Simulation summary

[HSE06+D3] α-ferric oxide: maximum local moment m_max = 3.92 μ_B, μ_0M_s = 0.00 T, energy advantage of parallel spin alignment over the best alternative arrangement = -256 meV per magnetic atom; vs experiment: ordered moment = 5 μB (α, corundum, for Fe, approximate, neutron diffraction), saturation magnetisation = 0.002513 T (hematite (α), approximate, variable; weak spontaneous magnetisation from spin canting and defects)
[r²SCAN+rVV10] selenium monoxide (P3_121): volume per atom = 21.6 Å^3/atom
[r2SCAN meta-GGA] TiScMgS4 (Imma): theoretical density = 2.80 g/cm3, energy relative to the most stable decomposition products = 44 meV/atom, atomization energy per atom = 4.99 eV/atom, total DOS at the Fermi energy = 0.24 per eV per atom
[r²SCAN+rVV10] ScSn2Bi3 (R-3m): theoretical density = 8.34 g/cm3, energy relative to the most stable decomposition products = 144 meV/atom, atomization energy per atom = 3.27 eV/atom, total DOS at the Fermi energy = 0.66 per eV per atom